DFT results

| Compound | System | Functional | Result |
|---|---|---|---|
| polar orthorhombic (Pca21) ZrO2 with Sc on 6.25% of the cation sites and compensating vacancies on 1.56% of the O sites | (001) film at +2% biaxial strain, one quasi-random Zr30Sc2O63 cell | r²SCAN+rVV10 | mean Bader charge of Sc 2.12 e; mean Bader charge of Zr 2.69 e; mean Bader charge of O -1.35 e |
| polar orthorhombic (Pca21) Hf0.5Zr0.5O2 with Sc on 6.25% of the cation sites and compensating vacancies on 1.56% of the O sites | clamped to the polar phase's (111) plane at -1% biaxial strain, in its own lowest orientation, one quasi-random Hf15Zr15Sc2O63 cell | r²SCAN+rVV10 | mean Bader charge of Sc 2.11 e; mean Bader charge of Hf 2.73 e; mean Bader charge of Zr 2.69 e; mean Bader charge of O -1.35 e |